Within r2SCAN, interstitial Ne in Ti2GeSi3 (space group Pmmn) is found to have a binding energy (BE) of one additional Ne atom of -6.81 eV, a volume change on inserting one Ne atom of 25.6 Å^3 and a change in total magnetic moment of the cell on adding one Ne atom of 0.00 Bohr magnetons. Within r2SCAN, Na2Ti4O9 (space group C2/m, No. 12) (remark: without LO-TO splitting) is found to have a top zone-centre optical mode of 942 cm⁻¹. Within r²SCAN, from the elastic constants, Pb7BeTi8O24 (space group Pm, No. 6) is found to have a compressional wave speed in the polycrystal of 4.27 km s⁻¹, a S-wave velocity V_S of the polycrystalline aggregate of 2.48 km s⁻¹ and an elastic Debye temperature of 326 K. Sr3B6O11F2 (space group P21, No. 4) was studied in r2SCAN, where its modulus of elasticity in shear equals 49 GPa and its Young's modulus E equals 125 GPa. A (001) slab of NbMo2Tc (space group Pmmm, No. 47) was studied in r2SCAN, where its specific surface energy equals 2.98 J/m². Within r²SCAN+rVV10, K4ThO4 (space group C2/m, No. 12) is found to have a D_calc of 4.10 g/cm³, a decomposition energy ΔE_d (compound minus competing phases) of 32 meV atom⁻¹ and a cohesive energy (E_coh) of 4.64 eV per atom. Within r2SCAN, thiospinel NiRh2S4 is found to have a theoretical bandgap energy of 0.00 eV. Within r²SCAN+rVV10, a (110) slab of NiAlGe (space group F-43m, No. 216) (non-spin-polarized) is found to have a WF of 4.79 eV. Within HSE06, NaGaTe2 (space group I4/mcm) is found to have a V/N of 29.0 Å³/atom. LaSn2 (space group Cmmm, No. 65) was studied in r2SCAN, where its formation energy per atom equals -0.71 eV per atom. Within r2SCAN, Ti4Ni2As3 (space group Amm2) is found to have a V/N of 14.4 Å³/atom. Within r2SCAN, a (001) slab of ThMn2Ge2 (space group I4/mmm, No. 139) (slab: large) is found to have a DFT-r2SCAN adsorption energy of atomic chlorine of -2.95 eV. Within r2SCAN, Cu5Au7 (space group C2/m) is found to have a magnetization M of 0.00 μB/atom. Within r2SCAN, Hf4ZrC4 (space group I4/m) is found to have a formation energy per atom of -0.99 eV per atom. Sc7SiS5 (space group Cmcm, No. 63) was studied in r2SCAN, where its modulus of elasticity in shear equals 56 GPa and its Young's modulus E equals 141 GPa. Within r2SCAN, NaCa3Al5SiO13 (space group P1, No. 1) is found to have a V/N of 14.6 Å³/atom. Within PBEsol, Y7SbS5 (space group Cmcm, No. 63) is found to have a magnetization M of 0.00 μB/atom. Within r2SCAN, a (111) slab of Mn3Ni12Sb (space group Im-3m, No. 229) is found to have a specific surface energy of 1.94 J/m². Within r2SCAN, a (011) slab of KAu2Sn (space group Pnma, No. 62) is found to have a WF of 1.86 eV. Within r²SCAN+rVV10, Sr5Nb4O15 (space group P-3m1, No. 164) is found to have a magnetization M of 0.00 μB/atom. Within r2SCAN, the (021) surface of TbY2Pd (space group Pnma) is found to have a specific surface energy of 1.12 J/m². The (20-21) surface of PtPb (space group P63/mmc) was studied in r2SCAN, where its WF equals 4.24 eV. Within r2SCAN, a (10-11) slab of C14 SrMg2 (space group P63/mmc, No. 194) is found to have a specific surface energy of 0.69 J/m². Mg2HgCdSe4 (space group Pmn21, No. 31) was studied in r²SCAN+rVV10, where its D_calc equals 5.15 g/cm³, its decomposition energy ΔE_d (compound minus competing phases) equals 25 meV atom⁻¹ and its cohesive energy (E_coh) equals 3.02 eV per atom. Ru2Ge (space group Pnma, No. 62) was studied in r2SCAN, where its magnetization M equals 0.00 μB/atom. Within r²SCAN+U, Li6Mn9O20 (space group P-1, No. 2) is found to have a bulk modulus of 125 GPa. BaSrAuGe3 (space group Fmmm, No. 69) was studied in r2SCAN, where its V/N equals 26.6 Å³/atom. Ra5Nb5O17 (space group Immm, No. 71) was studied in r2SCAN, where its V/N equals 15.0 Å³/atom. In experiments on HgWO4 (C2/c), the formation enthalpy is -937 kJ/mol, or -1.62 eV/atom (298 K). Within r²SCAN+rVV10, HgWO4 (space group C2/c) is found to have a formation energy per atom of -1.74 eV per atom. Sr16Sc7CrW8O48 (space group P-1, No. 2) was studied in r²SCAN+U, where its formation energy per atom equals -3.13 eV per atom. Ag2HgSiSe4 (space group I-42m) was studied in HSE06, where its theoretical min. direct gap equals 1.00 eV and its theoretical electronic band gap E_g with SOC included equals 0.92 eV. When UB4 (P4/mbm) is measured, the work function is 3.4 eV (extrapolated to 0 K from linear high-temperature dependence). Within r2SCAN, a (201) slab of UB4 (space group P4/mbm, No. 127) is found to have a WF of 3.47 eV.